monoclinic HfO2 in P21/c, F on O's site next to interstitial N, charge +1, spin 1/2, on the O site with 3 Hf at a mean 2.08 Å, about C1 symmetry, nucleus: O with 4 Hf at 2.13 to 2.27 Å, 2.77 Å from the atom with the most spin
functional: r2SCAN on HSE06 geometries
remark: this charge is never the stable one; in a test radical the isotropic part was over 25% off the all-electron value
¹⁷O isotropic hyperfine coupling constant: -16.1 MHz
electron–nuclear dipolar coupling constant T for ¹⁷O (A∥ = A_iso + 2T): -5.02 MHz

O + Au system (two neutral atoms in free space), lowest electronic state found, classical scattering, repulsive part of the potential, vs. center-of-mass energy
functional: scalar-relativistic ωB97M-V
remark: not checked against measurements
transport cross section at 100 eV: 3.00 Å²
transport cross section at 300 eV: 1.85 Å²
transport cross section at 1000 eV: 0.972 Å²
transport cross section at 3000 eV: 0.473 Å²

I-transfer step from adsorbed SiI2(CH3)2 to the Cu(111) surface, SiI2(CH3)2* → SiI(CH3)2* + I*
functional: harmonic transition-state theory on r2SCAN+rVV10//rev-vdW-DF2
remark: the same calculation in rev-vdW-DF2 missed its lab check on barriers
log10 of the forward rate constant in s⁻¹ at 200 °C: 8.4
log10 of the forward rate constant in s⁻¹ at 300 °C: 9.2
log10 of the forward rate constant in s⁻¹ at 400 °C: 9.8
log10 of the reaction probability per incident gas molecule at 300 °C: -0.1

Dy2O3 in Ia-3, Si-for-O substitution (Si_O)
functional: HSE06
remark: an unsure finite-size correction; a charge may not be stable; the host's gap may be too narrow; 4f levels left out
ε(6+/5+) − Ev: 1.99 eV
Ec − ε(6+/5+): 3.48 eV

one CO molecule on free-standing monolayer h-BN with a ten-atom hole (two fused rings) whose 8 rim atoms each carry one H, the relaxed defect's two sides differ, and one is called the upper
functional: HSE06-D3(BJ) on r2SCAN+rVV10 geometries
remark: r2SCAN+rVV10 missed its lab check on the few such cases measured; partly strain, at r2SCAN+rVV10's lattice constant
energy at the top of the permeation barrier, measured from the gas-phase level: 0.281 eV
barrier to pass through the sheet from its physisorption well on the upper side: 0.43 eV

InSb-I, Hf-for-In substitution (Hf_In), under the most favourable growth conditions for the dopant, Δμ_Hf = -0.89 eV and Δμ_In = 0 eV relative to the elemental phases
functional: r2SCAN+rVV10 with HSE06 band edges
remark: an unsure finite-size correction; not checked against measurements
formation energy E_f of the defect with charge +1 for a Fermi level at the top of the valence band: 1.38 eV
defect formation energy at mid-gap: 1.56 eV

hcp-Zr symmetric tilt GB, GB plane (30-32), tilt axis [1-210]
functional: r²SCAN
remark: this method missed its lab check; r2SCAN puts another bulk phase lower; a lower structure may exist; may depend on the cell's size
grain boundary energy per unit area: 0.546 J/m^2
grain boundary expansion (excess volume per unit area): -0.01 Å

reaction Ti(N(CH3)2)2* + H* → Ti(N(CH3)2)* + HN(CH3)2* on Si-terminated TiSi(210) (axes b < c < a)
functional: optB88-vdW//rev-vdW-DF2
remark: this method puts whole depositions too far uphill
reaction energy with each species adsorbed separately: 0.66 eV

gaseous GaH(NMe2)2, name: bis(dimethylamido)hydridogallium
functional: ωB97X-D3(BJ)
Hirshfeld charge q(Ga): 0.47 e
Hirshfeld charge of the lone H atom attached to the central Ga atom: -0.12 e
Hirshfeld group charge per coordinated dimethylamide: -0.18 e

gaseous PtF3, name: platinum trifluoride
functional: CCSD(T)//ωB97X-D3(BJ)
remark: not checked against measurements; a ground state's spin is unsure
adiabatic ionization potential: 11.69 eV

the gas-phase reaction Hf(iBu)4 → HfH(iBu)3 + Me2C=CH2
functional: transition-state theory on ωB97M-V//PBE0-D3(BJ)
remark: not checked against measurements; the saddle lies below the separated products
decadic logarithm of k∞ in s⁻¹ at a temperature of 200 °C: 1.7
decadic logarithm of k∞ in s⁻¹ at a temperature of 300 °C: 3.7
decadic logarithm of k∞ in s⁻¹ at a temperature of 400 °C: 5.1

amorphous Y2Si2O7, reaction Si-O + H2O → Si-OH + H-O of one molecule with one Si-O bond, at one 1.57 Å bond picked for a low transition state, with the attacked Si bonded to 4 O, and the leaving O to 1 Si and 1 Y at an angle of 139° to the bond
functional: r2SCAN+rVV10
remark: barely checked against measurements; a learned potential made the glass; other bonds change too; probably about 0.2 eV too low, to judge by coupled cluster on molecules; the search is unsure in glasses with a metal; the highest of 2 saddles; includes the molecule's move from another atom, where it may react more easily; the attacked bond doesn't fully break; a higher saddle may lie on the way
activation energy relative to the molecule's lowest-energy state next to the bond: 1.07 eV

adsorbate-free anatase TiO2(101), ordered monolayer of the carboxylic acid C5H10O2 (R-COOH → RCOO* + H*, R = butyl, H* on a surface anion)
functional: rev-vdW-DF2
remark: not checked against measurements; a small difference, which magnifies errors
ΔE per added molecule (2.58 → 3.45 molecules/nm², ΔE < 0 favorable): -1.5 eV

gas-phase dissociation GaMe3(SMe2)⁺ → GaMe3 + Me2S⁺
functional: ωB97M-V//ωB97X-D3(BJ)
remark: not checked against measurements
dissociation energy at 0 K: 1.34 eV

Rh_Ni in NiAl(110) (Al/Ni-terminated, site depth 2.1 Å)
functional: BEEF-vdW on rescaled rev-vdW-DF2 geometries
remark: the same calculation in rev-vdW-DF2 missed its lab check on pure metals
Rh-on-Ni substitutional formation energy E_form with chemical potentials from the elemental solids (Ni ferromagnetic): -0.62 eV
solute segregation energy (zero at the corresponding site 4.2 Å deep, negative where this site is more stable): 0.01 eV

Si-doped GaN (P63mc, 2.78% of Ga sites substituted, 1.2×10²¹ cm⁻³), periodically repeated neutral dopants, lattice constants fixed at the undoped r2SCAN values, no SOC
functional: TASK on r2SCAN geometries
remark: the same calculation in HSE06 missed its lab check
optical effective mass along the c axis (undoped host, rigid bands, same electron concentration): 0.409 m_0
rigid-band optical mass m*_opt perpendicular to c of the undoped crystal at matched electron density: 0.465 m_0